When SbInF₆ (space group R3̄, rhombohedral) is calculated with LDA (remark: doubtful: it relaxed to a cell whose proportions differ from the given one's by over 8%), the elastic constant C33 is 78.22 GPa, the elastic constant C44 is 26.72 GPa, the Poisson's ratio (Hill average) is 0.385, the longitudinal speed of sound in a polycrystal is 3.980 km/s, the transverse speed of sound in a polycrystal is 1.719 km/s and the elastic Debye temperature is 240.9 K.